DFT results

1. reaction [Co(H2O)6]²⁺ + NO2⁻ ⇌ [Co(NO2)(H2O)4]⁺ + 2 H2O in aqueous solution, ligand, in any protonation state: nitrite: ωB97M-V/SMD//B3LYP-D4 with 12 explicit outer waters (remark: this method missed its lab check; the method's mean absolute error on like measurements is 1.8 log units) log10 of the binding constant at 25 °C 1.7, standard Gibbs energy of reaction at 25 °C -9.5 kJ/mol
2. [Ni(H2O)6]²⁺ + C2H4N4 ⇌ [Ni(C2H4N4)(H2O)5]²⁺ + H2O in water, ligand, in any protonation state: 3-amino-1,2,4-triazole: PBE0-D3(BJ)/SMD//B3LYP-D4 with 12 explicit outer waters (remark: the same calculation in ωB97M-V/SMD missed its lab check; the method's mean absolute error on like measurements is 2.2 log units) log10 of the binding constant at 25 °C 5.2
3. formation of [BiF5]²⁻ from [BiF4(H2O)]⁻ and F⁻ with loss of H2O in aqueous solution: r2SCAN-D4/SMD//B3LYP-D4 with 12 explicit outer waters (remark: the same calculation in ωB97M-V/SMD missed its lab check; the method's mean absolute error on like measurements is 1.9 log units) log10 of the binding constant at 25 °C -0.6
4. [Pt(H2O)4]²⁺ + C2H3N3 ⇌ [Pt(C2H3N3)(H2O)3]²⁺ + H2O in water, ligand, in any protonation state: 1,2,4-triazole: PBE0-D3(BJ)/SMD//B3LYP-D4 with no outer waters (remark: the same calculation in ωB97M-V/SMD missed its lab check; the method's mean absolute error on like measurements is 8.8 log units) log10 of the binding constant at 25 °C 13.7
5. reaction [Ru(H2O)6]³⁺ + CH4N2S ⇌ [Ru(CH4N2S)(H2O)5]³⁺ + H2O in aqueous solution, ligand, in any protonation state: thiourea: ωB97M-V/SMD//B3LYP-D4 with 12 explicit outer waters (remark: this method missed its lab check; the method's mean absolute error on like measurements is 1.8 log units; a structure keeps a stray imaginary mode) log10 of the binding constant at 25 °C 5.7, standard Gibbs energy of reaction at 25 °C -32.5 kJ/mol
6. reaction [Pb(H2O)6]²⁺ + C3H3N2⁻ ⇌ [Pb(C3H4N2)(OH)(H2O)2]⁺ + 3 H2O in aqueous solution, ligand, in any protonation state: imidazole: DLPNO-CCSD(T)/CBS//B3LYP-D4 plus ωB97M-V/SMD solvation with no outer waters (remark: the same calculation in ωB97M-V/SMD missed its lab check; the method's mean absolute error on like measurements is 9.5 log units) log10 of the binding constant at 25 °C 15.6
7. formation of [Ga(C2H8N2)2(H2O)2]³⁺ from [Ga(C2H8N2)(H2O)4]³⁺ and C2H8N2 in aqueous solution with release of 2 H2O, ligand, in any protonation state: ethylenediamine: PBE0-D3(BJ)/SMD//B3LYP-D4 with no outer waters (remark: the same calculation in ωB97M-V/SMD missed its lab check; the method's mean absolute error on like measurements is 8.8 log units) log10 of the binding constant at 25 °C 17.5
8. formation of [Cu(C2H3N3)2(H2O)3]²⁺ from [Cu(C2H3N3)(H2O)5]²⁺ and C2H3N3 with release of 2 H2O in aqueous solution, ligand, in any protonation state: 1,2,4-triazole: r2SCAN-D4/SMD//B3LYP-D4 with 12 explicit outer waters (remark: the same calculation in ωB97M-V/SMD missed its lab check; the method's mean absolute error on like measurements is 1.9 log units) log10 of the binding constant at 25 °C 4.9
9. [Cu(H2O)6]²⁺ + C3H3NS ⇌ [Cu(C3H3NS)(H2O)5]²⁺ + H2O in water, ligand, in any protonation state: thiazole: ωB97M-V/C-PCM//B3LYP-D4 with no outer waters (remark: the same calculation in ωB97M-V/SMD missed its lab check) log10 of the binding constant at 25 °C 5.2
10. the aqueous equilibrium [Ce(H2O)9]⁴⁺ + NH3 ⇌ [Ce(NH3)(H2O)8]⁴⁺ + H2O: ωB97M-V/C-PCM//B3LYP-D4 with no outer waters (remark: the same calculation in ωB97M-V/SMD missed its lab check) log10 of the binding constant at 25 °C 7.0
11. [Fe(H2O)6]³⁺ + NO3⁻ ⇌ [Fe(NO3)(H2O)5]²⁺ + H2O in water, ligand, in any protonation state: nitrate: ωB97M-V/C-PCM//B3LYP-D4 with no outer waters (remark: the same calculation in ωB97M-V/SMD missed its lab check) log10 of the binding constant at 25 °C 10.9
12. the aqueous equilibrium [Bi(NH3)4(H2O)4]³⁺ + NH3 ⇌ [Bi(NH3)5(H2O)2]³⁺ + 2 H2O: ωB97M-V/C-PCM//B3LYP-D4 with no outer waters (remark: the same calculation in ωB97M-V/SMD missed its lab check) log10 of the binding constant at 25 °C 1.0
13. reaction [Fe(CN)3(H2O)3] + CN⁻ ⇌ [Fe(CN)4(H2O)2]⁻ + H2O in aqueous solution, ligand, in any protonation state: cyanide: PBE0-D3(BJ)/SMD//B3LYP-D4 with no outer waters (remark: the same calculation in ωB97M-V/SMD missed its lab check; the method's mean absolute error on like measurements is 8.8 log units) log10 of the binding constant at 25 °C 16.1
14. displacement of 2 H2O from [InF3(H2O)4] by F⁻ to yield [InF4(H2O)2]⁻ in water: PBE0-D3(BJ)/SMD//B3LYP-D4 with no outer waters (remark: the same calculation in ωB97M-V/SMD missed its lab check; the method's mean absolute error on like measurements is 8.8 log units) log10 of the binding constant at 25 °C 18.2
15. reaction [Ga(C2O4)(H2O)4]⁺ + C2O4²⁻ ⇌ [Ga(C2O4)2(H2O)2]⁻ + 2 H2O in aqueous solution, ligand, in any protonation state: oxalate: ωB97M-V/SMD//B3LYP-D4 with 12 explicit outer waters plus a DLPNO-CCSD(T) correction found without them (remark: the same calculation in ωB97M-V/SMD missed its lab check; the method's mean absolute error on like measurements is 2.3 log units) log10 of the binding constant at 25 °C 7.4
16. reaction [Pb(NH3)5]²⁺ + NH3 ⇌ [Pb(NH3)6]²⁺ in aqueous solution: r2SCAN-D4/SMD//B3LYP-D4 with no outer waters (remark: the same calculation in ωB97M-V/SMD missed its lab check; the method's mean absolute error on like measurements is 8.8 log units) log10 of the binding constant at 25 °C -2.7
17. the aqueous equilibrium [Ru(H2O)6]³⁺ + C4H5NO4²⁻ ⇌ [Ru(C4H5NO4)(H2O)3]⁺ + 3 H2O, ligand, in any protonation state: L-aspartate: PBE0-D3(BJ)/SMD//B3LYP-D4 with no outer waters (remark: the same calculation in ωB97M-V/SMD missed its lab check; the method's mean absolute error on like measurements is 8.8 log units) log10 of the binding constant at 25 °C 45.0
18. [Fe(H2O)6]³⁺ + HS⁻ ⇌ [Fe(HS)(H2O)5]²⁺ + H2O in water, ligand, in any protonation state: sulfide: ωB97M-V/SMD//B3LYP-D4 with 12 explicit outer waters (remark: this method missed its lab check; the method's mean absolute error on like measurements is 1.8 log units) log10 of the binding constant at 25 °C 6.3, standard Gibbs energy of reaction at 25 °C -36.0 kJ/mol
19. formation of the neutral complex [Cu(C2O4)(H2O)4] from [Cu(H2O)6]²⁺ and C2O4²⁻ with release of 2 H2O in aqueous solution, ligand, in any protonation state: oxalate: r2SCAN-D4/SMD//B3LYP-D4 with no outer waters (remark: the same calculation in ωB97M-V/SMD missed its lab check; the method's mean absolute error on like measurements is 8.8 log units) log10 of the binding constant at 25 °C 20.6
20. aqueous equilibrium [LaF4(H2O)3]⁻ + F⁻ ⇌ [LaF5(H2O)]²⁻ + 2 H2O: PBE0-D3(BJ)/SMD//B3LYP-D4 with 12 explicit outer waters (remark: the same calculation in ωB97M-V/SMD missed its lab check; the method's mean absolute error on like measurements is 2.2 log units) log10 of the binding constant at 25 °C -3.3
21. ligand substitution in water (C2H6O7P2²⁻ + [Cr(H2O)6]³⁺ ⇌ [Cr(C2H6O7P2)(H2O)4]⁺ + 2 H2O), ligand, in any protonation state: 1-hydroxyethane-1,1-diphosphonate: LC-ωPBE-D3(BJ)/SMD//B3LYP-D4 with no outer waters (remark: the same calculation in ωB97M-V/SMD missed its lab check; the method's mean absolute error on like measurements is 8.8 log units) log10 of the binding constant at 25 °C 28.0
22. [Al(H2O)6]³⁺ + H2PO2⁻ ⇌ [Al(H2PO2)(H2O)5]²⁺ + H2O in water, ligand, in any protonation state: hypophosphite: ωB97M-V/SMD//B3LYP-D4 with no outer waters (remark: this method missed its lab check; the method's mean absolute error on like measurements is 8.1 log units) log10 of the binding constant at 25 °C 13.4, standard Gibbs energy of reaction at 25 °C -76.7 kJ/mol
23. reaction [In(H2O)6]³⁺ + C3H4N2 ⇌ [In(C3H4N2)(H2O)5]³⁺ + H2O in aqueous solution, ligand, in any protonation state: imidazole: PBE0-D3(BJ)/SMD//B3LYP-D4 with no outer waters (remark: the same calculation in ωB97M-V/SMD missed its lab check; the method's mean absolute error on like measurements is 8.8 log units) log10 of the binding constant at 25 °C 7.2
24. Ni(H2PO4)(H2O)5+ + H2PO4- = Ni(H2PO4)2(H2O)4 + H2O (aqueous), ligand, in any protonation state: phosphate: r2SCAN-D4/SMD//B3LYP-D4 with 12 explicit outer waters (remark: the same calculation in ωB97M-V/SMD missed its lab check; the method's mean absolute error on like measurements is 1.9 log units) log10 of the binding constant at 25 °C -1.3
25. aqueous-phase conversion of [Fe(H2O)6]³⁺ to [Fe(C4H5O4)(OH)(H2O)4]⁺ by uptake of C4H4O4²⁻ and loss of H2O, ligand, in any protonation state: succinate: PBE0-D3(BJ)/SMD//B3LYP-D4 with no outer waters (remark: the same calculation in ωB97M-V/SMD missed its lab check; the method's mean absolute error on like measurements is 8.8 log units) log10 of the binding constant at 25 °C 28.1
26. the aqueous equilibrium [Ni(H2O)6]²⁺ + C2H3N ⇌ [Ni(C2H3N)(H2O)5]²⁺ + H2O, ligand, in any protonation state: acetonitrile: ωB97M-V/SMD//B3LYP-D4 with 12 explicit outer waters (remark: this method missed its lab check; the method's mean absolute error on like measurements is 1.8 log units) log10 of the binding constant at 25 °C 4.5, standard Gibbs energy of reaction at 25 °C -25.9 kJ/mol
27. ligand substitution [Pt(H2O)4]²⁺ + NO3⁻ ⇄ [Pt(NO3)(H2O)3]⁺ + H2O in aqueous medium, ligand, in any protonation state: nitrate: DLPNO-CCSD(T)/CBS//B3LYP-D4 plus ωB97M-V/SMD solvation with no outer waters (remark: the same calculation in ωB97M-V/SMD missed its lab check; the method's mean absolute error on like measurements is 9.5 log units) log10 of the binding constant at 25 °C 6.1
28. the aqueous equilibrium [Mn(H2O)6]²⁺ + C6H4N3⁻ ⇌ [Mn(C6H4N3)(H2O)5]⁺ + H2O, ligand, in any protonation state: benzotriazole: ωB97M-V/SMD//B3LYP-D4 with no outer waters (remark: this method missed its lab check; the method's mean absolute error on like measurements is 8.1 log units; a structure keeps a stray imaginary mode) log10 of the binding constant at 25 °C 5.6, standard Gibbs energy of reaction at 25 °C -31.7 kJ/mol
29. [Ga(H2O)6]³⁺ + C3H6NO2⁻ ⇌ [Ga(C3H7NO2)(OH)(H2O)4]²⁺ + H2O in water, ligand, in any protonation state: β-alaninate: r2SCAN-D4/SMD//B3LYP-D4 with 12 explicit outer waters (remark: the same calculation in ωB97M-V/SMD missed its lab check; the method's mean absolute error on like measurements is 1.9 log units) log10 of the binding constant at 25 °C 7.5
30. reaction [Fe(H2O)6]³⁺ + CH4N2S ⇌ [Fe(CH4N2S)(H2O)5]³⁺ + H2O in aqueous solution, ligand, in any protonation state: thiourea: ωB97M-V/C-PCM//B3LYP-D4 with no outer waters (remark: the same calculation in ωB97M-V/SMD missed its lab check) log10 of the binding constant at 25 °C 6.3
31. [Ru(H2O)6]³⁺ + C3H3N2⁻ ⇌ [Ru(C3H4N2)(OH)(H2O)4]²⁺ + H2O in water, ligand, in any protonation state: pyrazole: ωB97M-V/SMD//B3LYP-D4 with 12 explicit outer waters (remark: this method missed its lab check; the method's mean absolute error on like measurements is 1.8 log units) log10 of the binding constant at 25 °C 19.4, standard Gibbs energy of reaction at 25 °C -110.5 kJ/mol
32. aqueous equilibrium [Ga(H2O)6]³⁺ + C6H5O7³⁻ ⇌ [Ga(C6H5O7)(H2O)3] + 3 H2O, ligand, in any protonation state: citrate: ωB97M-V/SMD//B3LYP-D4 with 12 explicit outer waters (remark: this method missed its lab check; the method's mean absolute error on like measurements is 1.8 log units) log10 of the binding constant at 25 °C 14.6, standard Gibbs energy of reaction at 25 °C -83.2 kJ/mol